Computed values

| formula | symmetry | system | functional | remark | result |
|---|---|---|---|---|---|
| K2Ca2Si2O7 | P63/mcm | - | DFT-r2SCAN | - | high-frequency dielectric constant ε_∞ (r2SCAN) 2.64 |
| Y8Si11 | Imm2 | (001) surface | DFT-r2SCAN | - | E_surf 1.2 J m-2 |
| Sc3Cd2In | P-3m1 | - | r²SCAN+rVV10 | - | degree of elongation of the equilibrium particle shape 1; Wulff shape flatness 1.01; Wulff-averaged surface energy 1.41 J m-2; formation energy of a 5 nm nanoparticle -0.178 eV/atom; sphericity of the Wulff shape 0.96 |
| Ti3P-type Ta3Si | - | Be(i) | DFT-r2SCAN | - | Be binding energy (one added atom) -1.57 eV; volume change on inserting one Be atom 8.5 Å3; change in total magnetization of the cell upon insertion of one Be atom 0.00 Bohr magnetons |
| Ca2ScGaO5 | Ima2 | (010) surface | DFT-r2SCAN | may be polar | E_surf 2.4 J m-2 |
| X2-scandium oxyorthosilicate | - | - | DFT-HSE06 | - | theoretical energy band gap 6.4 eV |
| RhAsSe | P213 | - | r²SCANh | - | theoretical energy band gap 1.6 eV |
| Ba3Pb2S7 | P21/c | - | r²SCAN+rVV10 | - | ΔH_f -1.3 eV/atom |
| TiSnO4(100) surface | Cmmm | slab: large | the study of adsorption in HSE06 (starting from r²SCAN's structures) | - | E_ads of CO (HSE06) -0.58 eV |
| CaPtO3 | Cmcm | - | G0W0 with the Bethe-Salpeter equation (from r²SCAN) | - | lowest G₀W₀-BSE excitation energy at Q = 0 2.48 eV; theoretical electron–hole binding energy counted in the optical gap E_opt 0.71 eV |
| delta-strontium metasilicate | - | - | r²SCAN+rVV10 | or more | maximum eigenvalue of the hole effective-mass tensor 50 m_0 |
| Pb8Ti7NbO24 | Pm-3m | - | DFT-HSE06 | with spin-orbit coupling | formation energy ΔE_cp relative to the most competing phases 82 meV per atom |
| SrP | P-62m | - | an optimally tuned hybrid with spin-orbit coupling | - | theoretical energy band gap 1.4 eV |
| CuInW2O8 | C2/c | - | DFT-r2SCAN | - | degree of elongation of the equilibrium particle shape 1.1; Wulff shape flatness 1.45; area fraction of the dominant facet family in the Wulff shape 29 %; Wulff-averaged surface energy 0.76 J m-2; formation energy of a 5 nm nanoparticle -1.927 eV/atom; sphericity of the Wulff shape 0.901 |
| LiBiS2 | R-3m | - | r²SCAN+rVV10 | - | static permittivity ε_s in the screened Coulomb potential of a point charge 91.5 |
| MnFeSiO5 | Pnnm | - | r²SCAN+U | - | average volume per atom 12 A^3/atom |